DFT results

HSE06 ΔSCF on HSE06+D3(BJ) geometries run on amorphous HfO2 on monolayer WS2, Hf atom (bonded to 5 O at 1.92 to 2.17 Å; 2.3 Å from the defect's centre; 6.7 Å into the amorphous HfO2 from the interface) at an O vacancy (charge 0; 5.2 Å into the amorphous HfO2 from the interface) in a stack (remark: atoms' shifts narrowly missed their lab check; one small model of the interface; the frozen core made Hf's shifts 21% too large in test molecules) finished: Hf 4f BE shift vs. the same atom without the defect = -0.60 eV
PBEsol ΔSCF on HSE06 geometries run on amorphous HfO2/amorphous SiO2 heterostructure, Hf atom (bonded to 7 O at 2.04 to 2.33 Å; 3.3 Å from the defect's centre; 0.2 Å into the amorphous HfO2 from the interface) at interstitial O (charge 0; 2.2 Å into the amorphous SiO2 from the interface) in a stack (remark: atoms' shifts narrowly missed their lab check; one small model of the interface; the frozen core made Hf's shifts 21% too large in test molecules) finished: Hf 4f core-electron binding energy shift (ΔCEBE), zeroed at the interior average of the amorphous HfO2 film without the defect = 0.77 eV, initial-state component of the Hf 4f binding-energy shift, referenced to the average peak position inside the pristine a-HfO2 = 0.66 eV, final-state contribution to the Hf 4f core-level shift relative to the mean line inside defect-free amorphous HfO2 = 0.11 eV
HSE06 ΔSCF run on amorphous HfO2/amorphous In3GaZn2O8 heterostructure, Hf atom (bonded to 6 O at 2.02 to 2.47 Å and 1 H at 2.33 Å; bonded to the added H; 4.5 Å into the amorphous HfO2 from the interface) at interstitial H (charge +1; 5.6 Å into the amorphous HfO2 from the interface) in a stack (remark: atoms' shifts narrowly missed their lab check; one small model of the interface; the frozen core made Hf's shifts 21% too large in test molecules) finished: Hf 4f core-electron binding energy shift (ΔCEBE), zeroed at the interior average of the amorphous HfO2 film without the defect = 0.62 eV
r²SCAN ΔSCF on HSE06 geometries run on HfO2/N-incorporated SiO2 on (001) silicon, Hf atom (bonded to 5 O at 1.89 to 2.25 Å; 3.3 Å into the amorphous HfO2 from the SiO2/HfO2 interface nearest the channel's lower face) in a stack (remark: atoms' shifts narrowly missed their lab check; one small model of the interface; a final state kept from drawing electrons into an empty level; the frozen core made Hf's shifts 21% too large in test molecules) finished: Hf 4f XPS peak shift towards higher binding energy from the average position inside the amorphous HfO2 = 0.23 eV